Crystal	Symmetry	System	Functional	Remark	Result
K2NaP	P63/mmc	-	r2SCAN+rVV10	-	atomic volume 30 Å^3/atom
Ca$_6$LaGe$_4$	Immm	-	a learned potential, on a structure that the potential relaxed and DFT didn't	-	volume of the MLFF-optimized structure without DFT optimization 27.98 Å^3/atom; formation energy from a machine-learning potential on its own relaxed structure without DFT relaxation -0.569 eV/atom; ML-potential decomposition energy (negative if stable, structure relaxed by the potential and not by DFT) 135 meV/atom
Ge in the Si(001) surface at a strain of +1.5% and Br chemical potential Δμ = −0.96 eV	-	-	r2SCAN	-	surface-clearing potential -1.10 eV; separation from the nearest phase boundary 0.12 eV; energy of segregation -0.0525 eV
RbZr$_4$N$_5$	R-3m	-	r2SCAN+rVV10	-	E$_{form}$ -1.7 eV/atom
BaGa2Te4	P4/nbm	(100) surface	r2SCAN+rVV10	-	E$_{vac}$ − E$_{VBM}$ 5.6 eV
Sr$_3$Ge$_2$O$_7$	I4/mmm	-	r2SCAN	-	bulk elastic modulus 152 GPa
B2 rhodium aluminide	-	-	PBE	-	net spin moment 0.0 μB/atom
CsCaSb	P4/nmm	-	r2SCAN	-	electronic contribution to the dielectric constant from r2SCAN 5.56
Ti$_4$Sn$_2$C$_3$	R-3m	-	r2SCAN	-	crystallographic density D$_x$ 6.16 g/cm^3; ΔE vs. competing phases 49 meV/atom; cohesive energy (E$_{coh}$) 6.11 eV/atom; DOS at E$_F$ 0.19 per eV per atom
GeHMe(NMe2)2, 100 °C	-	-	B3LYP-D3(BJ) energies with OrbMol vibrations in transition-state theory	-	log10 of the oxide selectivity 10.3
smithsonite (ZnCO3)	R-3c	-	HSE06	-	computed E$_{gap}$ 5.8 eV
BaRh$_4$Al$_2$P$_2$	I4/mmm	-	r2SCAN	-	E$_{form}$ -1.1 eV/atom
ThCoGe$_2$	Cmcm	-	PBEsol	-	net spin moment 0.0 μB/atom
LiTe$_2$O$_4$Cl	P4/mmm	-	r2SCAN+rVV10	-	net spin moment 0.0 μB/atom
half-Heusler LiMgP	F-43m	-	HSE06	-	computed minimum direct band gap 3.32 eV
Cu2CdI4	I222	-	DD-r2SCANH with spin-orbit coupling	-	computed E$_{gap}$ 3.3 eV
orthorhombic indium molybdate	-	-	r2SCAN	-	net spin moment 0.0 μB/atom
Ge:Ga ([Ga] = 10^19.92 cm⁻³) grown at 700 °C	-	-	r2SCAN	an upper limit	log10 of the number of compensating elementary charges per cm³ 12
Cd$_3$Zn$_2$Cl$_{10}$	R-3m	-	HSE06	-	computed minimum direct band gap 3.76 eV
Si3O5Br2	I-4	-	r2SCAN	-	net spin moment 0.0 μB/atom
Hf$_2$In$_2$N	P6$_3$/mmc	no spin	r2SCAN	-	crystallographic density D$_x$ 10.68 g/cm^3; cohesive energy (E$_{coh}$) 5.36 eV/atom; DOS at E$_F$ 0.378 per eV per atom
NdRuSi2	P21/m	-	r2SCAN	4f levels left out	computed E$_{gap}$ 0.0 eV
Ruddlesden–Popper Cs$_2$PbI$_2$Cl$_2$	-	-	r2SCAN+rVV10	-	crystallographic density D$_x$ 4.41 g/cm^3; ΔE vs. competing phases -7 meV/atom; cohesive energy (E$_{coh}$) 3.14 eV/atom
TbZrNi$_2$Sb$_2$	P-4m2	(001) slab	RPBE	-	DFT-RPBE energy of side-by-side CH$_4$ dissociation products -0.61 eV